Computed values

GGA-PBEsol gives a neutral vacancy on the Nb sublattice in NbFeCo4 (F-43m) (periodic cell with 24 atoms) a N(E) within ~0.4 eV of E_F of 1.232 states/eV per atom, a spin polarization around the Fermi energy of -53.58 %, a M_tot per cell of 30.38 μB and a highest spin magnetic moment among all atomic sites of 2.753 μB. r²SCAN gives Zn12Sb5As3O24 (P1) a formation energy from the elements of -1.52 eV atom⁻¹.